compound & symmetry & case & method & remark & result & observed \\
\hline
Sb2Te3 & - & sheet, +1% biaxial strain in its plane & PET-OMat-S (machine-learned potential) & - & min. optical phonon freq. at Γ (imag. as negative) 43.88 1/cm & - \\
AlInBN3 & P3m1, No. 156 & - & MS2 & - & computed bandgap energy 1.20 eV & - \\
AlGaIn2S6 & P-6m2, No. 187 & - & PBEsol+D3(BJ)-ATM & - & Debye temperature (elastic) 327.3 K & - \\
Ir3Pt2CoFe2 & Pmm2, No. 25 & -3% isotropic strain within the (010) plane & PBE & - & net magnetic moment μ 0.97 Bohr magnetons per atom & - \\
LuYLa2O6 & P3m1, No. 156 & - & r²SCAN & - & computed bandgap energy 4.48 eV & - \\
HfZrTi2O8 & Pm & +0.75% uniaxial strain along [010] & PBEsol & - & conduction-band effective mass 1.46 mₑ & - \\
BiFe4NaO8 & R3m, No. 160 & - & SevenNet-0 (machine-learned potential) & not the ground state & bulk modulus B 91 GPa & - \\
Ti3HfO8 & Cm, No. 8 & -1.5% (100) biaxial strain, out-of-plane dimension fixed & GFN1-xTB (tight binding) & doubtful & harmonic mean of the directional hole effective masses 3.538 mₑ & - \\
Ni2Co5Fe9 & P4/mmm, No. 123 & ε_[100] = -2.4%, uniaxial & MEAM (force field) & - & E(ε) − E(0) 1.389 meV per atom; uniaxial normal stress (compression negative) -1.656 GPa & - \\
Ag2S & P43212 & - & r2SCAN+D4 & - & computed bandgap energy 0.19 eV & Ag2S (P21/c): band gap 0.92 eV \\
Pd2CoFe9 & P4/mmm, No. 123 & - & MACE-MPA-0 (machine-learned potential) & - & mean atomic volume 12.6 Å^3/atom & - \\
GaAl2As3 & Imm2, No. 44 & - & MS2 & - & computed lowest direct band-gap energy E_dir 2.016 eV & - \\